beta-Si3N4 (P63/m), Al on Si's site, net spin 1 μB at charge 0 and 0 μB at charge -1 | HISS | total mass-weighted distortion ΔQ (0/-1) 1.18 amu^½ Å | peak atomic displacement for the 0/-1 charge-state pair 0.11 angstrom
the gas-phase dissociation ReS2 → ReS + S | r2SCAN-D4//ωB97X-D3(BJ) (remark: not checked against measurements; a ground state's spin is unsure) | energy required to break the bond at T = 0 K 5.28 eV
rutile cell of 8 TiO$_2$ formula units in which silicon replaces 1 of the titanium atoms, (110) thin film strained to match MoO$_2$ in plane, Cm phase, a ≤ b in the ideal rutile setting, single-domain state at 0 K, clamped (constant strain) | LDA (remark: the same calculation in r2SCAN+rVV10 missed its lab check; for one orientation of the dopants; the cell is polar, so this may be a frozen ferroelectric's response; undoped rutile TiO2 comes out much too soft) | average static dielectric constant 56.3 | out-of-plane ε(0) 61.0 | static dielectric constant along a 49.7 | static ε$_r$ along b 49.7 | static k value in the c direction 69.5
Be-doped tetragonal (P42/nmc) Hf$_{0.5}$Zr$_{0.5}$O$_2$ with Be on 3.12% of cation sites and compensating vacancies on 1.56% of O sites, zero external stress, random alloy modelled by one Zr$_{16}$Hf$_{15}$BeO$_{63}$ SQS | r2SCAN+rVV10 (remark: this method missed its lab check; the tetragonal cell is distorted, and is tetragonal only on average; the cell is held, and may deform if free) | mean static dielectric constant at fixed strain 40.3 | smallest principal component of the clamped static dielectric tensor 19.5 | intermediate principal static κ at fixed strain 47.8 | highest principal component of the static clamped-strain permittivity 53.7
silicon, point defect $\mathrm{Cd_{i}}$, charge +1, spin 1/2, about Td symmetry, nucleus: Si with 4 Si at 2.34 to 2.35 Å, 4.88 Å from the atom with the most spin, mean of 4 alike | r2SCAN on HSE06 geometries (remark: this charge is never the stable one; probably depends on the cell's size; the isotropic part lacks core polarization) | Fermi-contact hyperfine coupling a for silicon-29 -66.6 MHz | anisotropic HF interaction constant b for ²⁹Si (defined by A∥ = a + 2b) -4.28 MHz
layered hexagonal (held flat) AlN with In on 33.3% of the cation sites, stress-free, one quasi-random Al32In16N48 cell | GGA-PBEsol (remark: not checked against measurements) | cell parameter a 3.433 angstrom | lattice constant c 4.497 angstrom
reactant complex of the gas-phase oxidative addition Rh(acac) + SiH2Cl2 → RhH(SiHCl2)(acac), triplet; acac: acetylacetonate | ωB97X-D3(BJ) | length of the shorter additional bond between the reactants (Rh-Cl) 2.43 angstrom | Mayer BO (Rh-Cl, shorter additional reactant–reactant bond) 0.52 | r(Rh-Cl) for the longer additional inter-reactant bond 2.57 angstrom | Rh–Cl Mayer bond order (longer extra bond linking the reactants) 0.37 | net charge of the first reactant fragment from Hirshfeld population analysis 0.06 e | summed atomic spin populations Σρ_spin of the reactant 1 fragment 1.88
amorphous HfF4, ligand transfer F* + BCl3 → Cl* + BFCl2, which hands Cl to a top Hf atom (originally bonded to 6 F), 1.39 nm² cell | rev-vdW-DF2//r2SCAN+rVV10 (remark: r2SCAN+rVV10 missed its lab check on barriers; a ligand has nearly transferred in the adsorbed state; a lower path may exist; much of the barrier may be the way back from a partly reacted state; one site of one small amorphous model) | barrier height measured from the adsorbed state 0.06 eV
monolayer SnSe in the SnS structure, subjected to +2% biaxial strain, after structural optimization of a polar input geometry | r2SCAN+rVV10 (remark: not checked against measurements) | 2D normal stress along the armchair axis (tension positive, compression negative) 0.66 N/m | normal component of the 2D stress tensor along zigzag (tension-positive convention) 1.09 N/m
amorphous indium gallium zinc oxide with an atomic ratio of In:Ga:Zn = 4:1:1, O atom (bonded to 2 In, 1 Ga and 1 Zn; 3.87 Å from the defect) at interstitial H (charge -1; as H on metal; nearest metals In at 1.7 Å, In at 2.1 Å, In at 3.1 Å, Ga at 3.2 Å and Ga at 3.4 Å) | HSE06 on r2SCAN geometries (remark: such values missed their lab check; a learned potential made the glass; usually not the lowest form at this charge) | ¹⁷O quadrupole coupling C_Q (eQV_zz/h) 2.47 MHz
the reaction hfac* + CH3CH2OH* → Hhfac* + CH3CH2O* on Cu(111), Hhfac: hexafluoroacetylacetone (enol), hfac: hexafluoroacetylacetonate | r2SCAN+rVV10//rev-vdW-DF2 (remark: the same calculation in rev-vdW-DF2 missed its lab check; a lower minimum lies just before the saddle) | E$_a$ relative to separately adsorbed reactants 0.26 eV
the gas-phase dissociative ionization e⁻ + AlH2(NEtMe) → AlH2 + NEtMe⁺ (rearranged) + 2 e⁻ | PBE0-D3(BJ)//ωB97X-D3(BJ) (remark: not checked against measurements) | minimum energy thermochemically required for the reaction at 0 K 9.08 eV
lone iron atom on a free-standing one-layer 1H-TaS$_2$ membrane with one vacant S column (two S atoms missing) | r2SCAN+rVV10 on rev-vdW-DF2 geometries (remark: this method missed its lab check; noisy, as this method makes the sheet falsely magnetic) | adsorption energy at the most stable site, relative to the isolated atom (positive = bound) 4.11 eV | saddle-point energy for passing through, measured from the free-atom limit -2.51 eV | lowest-energy-site energy with respect to an adatom on the pristine monolayer -0.15 eV | saddle-point energy for permeation through the sheet, relative to an adatom on the pristine sheet 1.45 eV
amorphous HfO2 with 6.7 OH per nm², reaction SiPh(OMe)3 → SiPh(OMe)2* + OMe* (SiPh(OMe)3 = trimethoxy(phenyl)silane), 1.19 nm² cell | HSE06-D3(BJ)//r2SCAN+rVV10 (remark: r2SCAN+rVV10 missed its lab check on barriers; a lower path may exist; a proton moves first, over the path's highest saddle; includes a surface proton's move; one patch of a glass that a learned potential made; other bonds change too) | barrier height measured from the adsorbed state 0.07 eV
gas-phase ion-pair formation e⁻ + WCl5(PMe3) → WCl5⁻ + PMe3⁺ + e⁻ | B2GP-PLYP-D3(BJ)//ωB97X-D3(BJ) (remark: not checked against measurements) | minimum energy thermochemically required for the reaction at 0 K 6.15 eV
the reactant complex of the gas-phase protolysis RhCl(CO)2 + CH3OH → Rh(CH3O)(CO)2 + HCl, singlet | ωB97X-D3(BJ) | H-Cl bond distance (bond that forms during the reaction) 2.30 angstrom | Mayer bond order for the hydrogen–chlorine bond established in the course of the reaction 0.09